Simulation summary

Compound	Space group	Method	Overall uniaxial spin fraction at the valence band maximum in r²SCAN [%]	Conduction-band-edge spin splitting calculated with r²SCAN [meV]	r2SCAN k-linear spin-splitting coefficient at the CBM [eV Å]	Rashba contribution to the spin texture at the conduction band edge (r2SCAN) [%]	Valley splitting at the valence band maximum (r2SCAN) [meV]
AlCuTe₂	I4̄2d	r2SCAN with spin-orbit coupling	50	0.000	0.03	0.00	0.000